Computed values

compound & symmetry & case & functional & E$_{b}$ (lowest direct exciton) [eV] & optical gap (lowest bright exciton) [eV] \\
\hline
monoclinic C$_{6}$H$_{5}$NO$_{3}$ & P2$_{1}$/m & at 1 GPa & HSE06+BSE & 1.811 & 2.638 \\